Formula; Symmetry; System; measured; Method; Computed direct gap Eg,dir [eV]
NaCl-type SrS; -; at 2 GPa; SrS (NaCl type, Fm-3m) at ambient pressure: smallest direct gap 4.83 eV (single crystal, 2 K, direct gap at X point); GW (G0W0@LDA); 4.459
trigonal InGaAlN3; P3m1, no. 156; -2.4% biaxial strain in the (0001) plane, other dimensions held; -; RPBE; 1.006